1. SnAu2Ag4In5 (space group Cm): PBEsol (remark: doubtful: the cell and its end members may not have kept one structure) mixing energy relative to Au₃Ag₄In₅ and Sn₃Ag₄In₅ in the Cm structure 37.17 meV per atom
2. lanthanum ruthenium cadmium boride LaRu₂Cd₂B (space group P4/mmm, #123), substitutional Ir on the Ru site (Ir_{Ru}), on 1 of 8 sublattice sites: PBE DOS within ~0.4 eV of EF 0.609 states/eV per atom
3. indium scandium zinc oxide InScZnO₄ (space group R3m, #160), (112̄0) slab, film 5.1 angstroms in thickness: PBEsol E_vac − E_CBM 3.69 eV
4. scandium yttrium gallium nitride Sc₆Y₃GaN₁₀ (space group Amm2, #38): PET-MAD-S 1.6 (machine-learned potential) heat of formation -1.88 eV atom⁻¹
5. ordered GeS₀.₅Se₀.₅ (space group P2₁/m, #11): rVV10 lattice parameter along the a axis 4.481 Å, b 3.836 Å, unit-cell parameter c 10.98 Å, mass density 4.509 g/cm^3, mean nearest-neighbour distance 2.521 Å, β (conventional cell) 90.74 °
6. Ru-Ni-Al compound Ru₂NiAl₃ (space group Cmmm, #65): PBEsol heat of formation -0.72 eV atom⁻¹
7. potassium bromide KBr (space group R3̄m, #166), substitutional Ba on the K site (Ba_{K}), -2.4% equibiaxial strain parallel to (111), Ba doping level 25%: r2SCAN+SOC calculated widest band gap in the vicinity of the Fermi level 4.683 eV, calculated ε(lowest unoccupied) − ε(highest occupied) 0.000 eV; vs measured: undoped KBr (Fm-3m): band gap = 7.6 eV
8. chalcopyrite LiInSe₂ (space group I4̄2d, #122), (110) slab, film 6.3 angstroms in thickness: revTPSS VBM depth below vacuum 5.82 eV
9. delta-WN (space group P6̄m2, #187), (112̄0) slab, film 8.6 angstroms in thickness: PBE surface energy per unit area 1.63 J m⁻²
10. B1 PbS, (001) slab, film 11.8 angstroms in thickness: LAK VBM depth below vacuum 4.64 eV; vs measured: PbS (Fm-3m): ionisation energy = 5 eV (photoemission threshold)
11. TiNbRu2 (space group Fm-3m), (110) surface, 8.7 Å film: PET-OMAD-S (machine-learned potential) surface energy per unit area 2.21 J m⁻²
12. niobium tungsten selenide NbWSe₄ (space group P6̄m2, #187), substitutional Sb on the W site (Sb_{W}), on 1 of 4 sublattice sites: r2SCAN (remark: doubtful: it includes the strain energy of another functional's geometry) substitutional energy 3.49 eV
13. WMoSTe₂Se (space group Pmn2₁, #31): PET-OMAD-S+D3(BJ) (machine-learned potential) mean atomic volume 20.3 Å3/atom
14. HfSiO₄ (space group I4₁md, #109): r2SCAN electron effective mass 1.43 mₑ
15. magnesium zinc cadmium oxide MgZnCdO₃ (space group Cm, #8): PBEsol (remark: doubtful) relative permittivity εr (electronic contribution, averaged over directions) 5.266, zero-frequency electronic refractive index (directional average) 2.295
16. TaNbS₂Se₂ (space group C2/m, #12), freestanding sheet, 1-layer: PBE+D3(BJ) mean nearest-neighbour distance 2.511 Å, thickness excluding van der Waals radii 3.441 Å, lattice parameter along the a axis 3.387 Å, b 5.870 Å
17. KLiTaNbO₆ (space group F4̄3m, #216): LDA mean atomic volume 12.0 Å3/atom
18. perovskite LaLuO₃: PBEsol heat of formation -3.58 eV atom⁻¹
19. sodium manganese oxide NaMnO₂ (space group P2/c, #13), substitutional Pb on the Na site (Pb_{Na}), on 1 of 8 sublattice sites: PBE substitutional energy 3.60 eV
20. B3 AlAs, (110) slab, film 6.1 angstroms in thickness: HSEsol calculated bandgap energy 0.90 eV; vs measured: bulk AlAs (F-43m): band gap = 2.16 eV (approximate)
21. ordered CdS₀.₅Se₀.₅ (space group P3m1, #156), (112̄0) slab, film 8.4 angstroms in thickness: MACE-MPA-0 (machine-learned potential) surface energy per unit area 0.24 J m⁻²
22. TiSiC₂ (space group P3m1, #156): SevenNet-l3i5 (machine-learned potential) mean atomic volume 11.9 Å3/atom
23. W3Al2MoN6 (space group Cm): PBE DOS within ~0.4 eV of EF 0.270 states/eV per atom
24. K2PtF6 (space group P-3m1): PBE lattice parameter along the a axis 5.900 Å, unit-cell parameter c 4.750 Å; vs measured: a = 5.76, c = 4.64 Å (trigonal)
25. rock-salt PbTe, (110) slab, film 13.6 angstroms in thickness: PBE (remark: doubtful: it includes the strain energy of another functional's geometry) surface energy per unit area 0.23 J m⁻²
26. tin oxide SnO₂ (space group P3₂21, #154), (0001) slab, film 6.4 angstroms in thickness: HSE06@PBE E_vac − E_CBM 6.48 eV; vs measured: SnO2 (P42/mnm): electron affinity = 4.8 eV
27. Pd-Pb compound PdPb₂ (space group I4/mcm, #140), (101) slab, film 9.1 angstroms in thickness: r2SCAN+SOC (remark: doubtful) DOS within ~0.2 eV of EF 0.534 states/eV per atom
28. NaBeAs (space group P63/mmc), (11-20) surface, 9.6 Å film: HSEsol VBM depth below vacuum 5.04 eV
29. MgPbHfTiO₆ (space group R3m, #160): mBJ reciprocal of the direction-averaged inverse hole effective mass 1.481 mₑ
30. TaN (space group P-62m), (10-11) surface, 7.3 Å film: PBEsol mean nearest-neighbour distance 2.034 Å, film thickness measured between the outermost atomic centers 6.578 Å, shortest interatomic distance 1.978 Å
31. ordered GaSe₀.₅S₀.₅ (space group Cm, #8), freestanding sheet, 4-layer-thick film: PBE0@PBE calculated lowest direct bandgap 2.760 eV
32. α-cristobalite GeO2 (space group P41212), (100) surface, 9.9 Å film: HSE06 E_vac − E_CBM 4.70 eV